| crystal | symmetry | case | method | result |
|---|---|---|---|---|
| Pt1 S6 Ti2 | C2/m, #12 | under 6 GPa | HISS | theoretical band gap 0.78 eV |
| Fe1 Si1 Zr1 | P4/nmm, #129 | lattice parameters set to LuFeSi values | PBEsol | bulk modulus B 106 GPa |